DFT results

Crystal, Symmetry, System, Method, Surface energy [J/m²]
Bi3SbSe6 (10-1) surface, P21/m, -, r²SCAN+rVV10, 0.32
Th-Co-Ni compound ThCo2Ni3, Cmmm, (041) slab, r2SCAN, 2.10
Zn2ScSbO6 (11-20) surface, R3, -, r2SCAN, 1.52
Mn-Fe-Al compound MnFe14Al, Cmmm, (011) slab, r2SCAN, 2.24
Th-Pd compound Th3Pd4, R-3, (3-2-12) slab, r²SCAN+rVV10, 1.50
La4Ge5Si2, P2/m, (10-1) surface, r2SCAN, 0.75
Hf-Pd-Al compound Hf3Pd3Al2, P63/mcm, (11-22) slab, r2SCAN, 1.93
U-Ni-Zn compound UNi4Zn, F-43m, (110) slab, r2SCAN, 1.95